First-principles data

carborundum (SiC) [P6₃mc, #186], interstitial Cu at the (5,3) triple Shockley stacking fault on the (0001) plane, 4H polytype, Zhdanov symbol read towards the Si-terminated face, charge state q = +1 by PBEsol on rescaled r2SCAN geometries (VASP) (remark: not checked against measurements; uncertain by about 0.01 eV from the potential step across the fault) → segregation energy E_fault − E_far for the lowest site near the polar fault's middle, with E_far taken on the side where the guest's energy is lower 0.042 eV
Ta-for-N substitution at one site 0.8 Å below the N-terminated epsilon-TaN(101̄1) surface, Ta moves off-site on relaxation by RPBE on rescaled rev-vdW-DF2 geometries (remark: the same calculation in rev-vdW-DF2 missed its lab check on pure metals; reference state: metastable, as a structure with a displaced host atom lies over 1 eV lower) → seg. energy (ref. like site at depth 4.8 Å, negative favors this site) -6.87 eV
substitutional Ti at a top-layer Co site of the Co/Si-terminated CoSi₂(110) surface by BEEF-vdW on rescaled rev-vdW-DF2 geometries (remark: the same calculation in rev-vdW-DF2 missed its lab check on pure metals; reference state: metastable, as the impurity lies lower away from the site) → seg. energy (ref. like site at depth 3.8 Å, negative favors this site) -1.53 eV
Pd_Si in CoSi(100) (Co/Si-terminated, site depth 3.0 Å) by RPBE on rescaled rev-vdW-DF2 geometries (remark: the same calculation in rev-vdW-DF2 missed its lab check on pure metals) → seg. energy (ref. like site at depth 4.4 Å, negative favors this site) -0.05 eV